## non-crystalline In–Ga–Zn oxide with [In]:[Ga]:[Zn] = 10:1:1, O atom (bonded to 2 In and 1 Zn at 2.01 to 2.17 Å), quenched sample no. 2, free of defects
r²SCAN with semicore states results
remark: such values missed their lab check; a learned potential made the glass
¹⁷O quadrupolar coupling constant C_Q: 3.19 MHz

## the reaction CHNH* → HCN* + H* on Rh(111)
harmonic transition-state theory on r²SCAN+rVV10//rev-vdW-DF2 results
remark: the same calculation in rev-vdW-DF2 missed its lab check on barriers; the slab's lower magnetic state isn't used
log10(kf/s⁻¹) at 200 °C: 2.5
log10(kf/s⁻¹) at 300 °C: 4.4
log10(kf/s⁻¹) at 400 °C: 5.8
log10 of the reverse rate constant in s⁻¹ at 300 °C, per site at unit coverages: 4.1

## SiC (polytype 3C, space group F-43m, dopant Te, C-site dopant occupancy 6.25%, concentration 3.0×10²¹ cm⁻³), periodically repeated neutral dopants, lattice constants fixed at the undoped r2SCAN values, no SOC
r²SCAN results
remark: not checked against measurements
EF − E_CBM of the pure host at equal electron concentration with a homogeneous compensating background charge: 1.413 eV

## vacancy-compensated Si-doped Al₀.₇₅Sc₀.₂₅N in the layered hexagonal phase, kept flat, with 12.5% Si and 4.17% vacancies per cation site, 0 GPa, Al₂₈Sc₁₂Si₆N₄₈ quasirandom supercell, single configuration
HSE06 on r²SCAN+rVV10 geometries results
remark: not checked against measurements
valence band edge relative to the wurtzite VBM, with levels aligned at the anions: 0.38 eV
shift of the conduction band minimum from its wurtzite-phase value, referenced to the anions: 0.01 eV

## bare Ru(0001) surface, reaction Ta(NMe2)5 → C10H29N5Ta* + H* (by C-H scission; Ta(NMe2)5 = pentakis(dimethylamido)tantalum) at a full inhibitor layer of acetylacetone (enol) (bound by Hacac → C5H7O2* + ½ H2; 2.5 per nm²), slab cell with a surface area of 1.57 nm²
r²SCAN+rVV10 results
Bader partial charge on the reacting Ru atom in the transition-state structure: 0.05 e
Bader partial charge on the reacting C atom in the transition-state structure: 0.60 e
Bader partial charge on the reacting H atom in the transition-state structure: -0.17 e

## (0001) slab in vacuum with 3 cation layers cleaved from bulk wurtzite GaN (space group P6_3mc), bare, faces named by its polarization as cut
HSE06 on r²SCAN+rVV10 geometries results
remark: not checked against measurements; the film left that phase as it relaxed, and what it became depends on the search; the k-mesh can miss a band edge
ionization energy I at the face with positive polarization charge: 5.99 eV
ionization energy of the negative polar surface: 5.99 eV
E_vac − E_CBM at the positive polar face: 2.31 eV
EA of the negatively polarized surface: 2.31 eV
computed VBM–CBM gap (counting any surface states): 3.68 eV

## MoSi2, step along [1-11] on the (110) surface, C11b structure, unreconstructed, one layer high, from the vicinal (4 3 -1) surface with terraces 13.7 Å wide, third lowest-energy edge termination in PBEsol at midway chemical potentials, whose least coordinated atom is Mo with 5 neighbours, with 1 fewer Si atom per period than the crystal and its terraces would have
r²SCAN+rVV10 on rescaled PBEsol geometries results
remark: such dipoles came out smaller than the few measured ones
step dipole per period along the edge (positive values lower the work function): 0.430 D

## planar-constrained hexagonal h-AlN with 4.17% of the cations replaced by Li and 4.17% by V, 0 GPa, Al₄₄Li₂V₂N₄₈ quasirandom supercell, single configuration
HSE06 on r²SCAN+rVV10 geometries results
remark: not checked against measurements
valence band edge relative to the wurtzite VBM, with levels aligned at the anions: 0.55 eV
shift of the conduction band minimum from its wurtzite-phase value, referenced to the anions: -0.25 eV